First-principles data

## Cu7Zn [P2/m, no. 10], under uniaxial strain of -1% in the [100] direction
GGA-PBEsol results
longest Zn bond length in the first coordination shell: 2.566 Å
average Poisson strain: 0.350 %

## MgZn5O6 [Cm], -2.4% biaxial strain in the (001) plane
GGA-PBE results
longest Zn bond length in the first coordination shell: 1.999 Å
perpendicular strain ε⊥ along the (001) normal: 2.205 %

## ordered ZnSe0.2Te0.8 [Imm2, no. 44], under biaxial strain of +0.75% in the (001) plane
r²SCAN results
longest Zn bond length in the first coordination shell: 2.659 Å
perpendicular strain ε⊥ along the (001) normal: -0.860 %

## orthorhombic zinc germanium dinitride [Pna2_1, no. 33]
GGA-PBEsol results
longest Zn bond length in the first coordination shell: 2.033 Å

## Cd2ZnTe3 [Cm, no. 8], under uniaxial strain of -0.5% in the [001] direction
GGA-PBE results
longest Zn bond length in the first coordination shell: 2.743 Å
average Poisson strain: 0.158 %

## CdZn2O3 [Imm2, no. 44], under biaxial strain of -0.75% in the (100) plane
GGA-PBE results
longest Zn bond length in the first coordination shell: 2.014 Å
perpendicular strain ε⊥ along the (100) normal: 0.767 %

## ZnPdO2 [Pmna, no. 53], under biaxial strain of -2% in the (010) plane
GGA-PBE results
longest Zn bond length in the first coordination shell: 2.028 Å
perpendicular strain ε⊥ along the (010) normal: 3.109 %

## MgZnO2 [C2/m], at 5 GPa
r²SCAN results
longest Zn bond length in the first coordination shell: 2.117 Å
volumetric change: -2.612 %

## Zn4Sn2SiGeN8 [P1, no. 1], under biaxial strain of -3% in the (001) plane
GGA-PBE results
longest Zn bond length in the first coordination shell: 2.131 Å
perpendicular strain ε⊥ along the (001) normal: 2.503 %

## ZnSnPAs [I2_12_12_1, no. 24], under biaxial strain of -1% in the (001) plane
GGA-PBE results
longest Zn bond length in the first coordination shell: 2.485 Å
perpendicular strain ε⊥ along the (001) normal: 0.937 %

## zincospiroffite (Zn2Te3O8), under biaxial strain of +1% in the (001) plane
GGA-PBEsol results
longest Zn bond length in the first coordination shell: 2.183 Å
perpendicular strain ε⊥ along the (001) normal: -0.702 %

## CdZnSeTe [Pmm2, no. 25], under biaxial strain of -2.4% in the (100) plane
GGA-PBE results
longest Zn bond length in the first coordination shell: 2.627 Å
perpendicular strain ε⊥ along the (100) normal: 2.124 %

## HgZnO2 [Cmmm], +1.2% uniaxial strain along [100]
GGA-PBE results
longest Zn bond length in the first coordination shell: 2.018 Å
average Poisson strain: -0.355 %

## ordered Cd0.25Zn0.75O [Cm, no. 8], under uniaxial strain of -1% in the [100] direction
GGA-PBE results
longest Zn bond length in the first coordination shell: 2.064 Å
average Poisson strain: 0.364 %

## ordered Mg0.75Zn0.25O [Cmmm, no. 65], under uniaxial strain of +1.5% in the [100] direction
GGA-PBE results
longest Zn bond length in the first coordination shell: 2.183 Å
average Poisson strain: -0.336 %

## Pt3Zn3Sb2 [Pmm2, no. 25]
GGA-PBEsol results
longest Zn bond length in the first coordination shell: 3.140 Å

## ZnSO4 [Pnma], -3% biaxial strain in the (100) plane
GGA-PBE results
longest Zn bond length in the first coordination shell: 2.266 Å
perpendicular strain ε⊥ along the (100) normal: 2.055 %

## Ti3Zn [Pmm2], -0.75% biaxial strain in the (001) plane
GGA-PBEsol results
longest Zn bond length in the first coordination shell: 2.878 Å
perpendicular strain ε⊥ along the (001) normal: 0.674 %

## CdZnSeS [Pmm2], -3% biaxial strain in the (001) plane
GGA-PBE results
longest Zn bond length in the first coordination shell: 2.466 Å
perpendicular strain ε⊥ along the (001) normal: 3.656 %

## Mg6CdZnSe8 [Cmmm, no. 65], under biaxial strain of +0.5% in the (100) plane
LDA results
longest Zn bond length in the first coordination shell: 2.705 Å
perpendicular strain ε⊥ along the (100) normal: -0.300 %

## MnZnTe2 [Cm], +0.75% biaxial strain in the (010) plane
GGA-PBE results
longest Zn bond length in the first coordination shell: 2.693 Å
perpendicular strain ε⊥ along the (010) normal: -0.624 %

## Ag3Zn3Ge2 [Pmm2]
r²SCAN results
longest Zn bond length in the first coordination shell: 2.942 Å

## CdZn3S2Se2 [Cmm2, no. 35], under biaxial strain of +2.4% in the (100) plane
GGA-PBE results
longest Zn bond length in the first coordination shell: 2.514 Å
perpendicular strain ε⊥ along the (100) normal: -1.729 %